We ran DD-PBE0 on HSE06 geometries on a complex of a Mg atom occupying a Hf lattice site and a C atom occupying an O lattice site in Hf1 O2 (Pca21) (charge +1, spin 1/2, on the O site with 3 Hf at a mean 2.10 Å, about C1 symmetry, nucleus: Hf with 6 O at 2.10 to 2.26 Å and 1 C at 2.26 Å, 2.26 Å from the atom with the most spin) (remark: the electron may be partly the host's own; the isotropic part lacks core polarization) and found that its isotropic ¹⁷⁷Hf hyperfine coupling a is -8.16 MHz and its axial ¹⁷⁷Hf hyperfine coupling b (A∥ = a + 2b) is 4.66 MHz.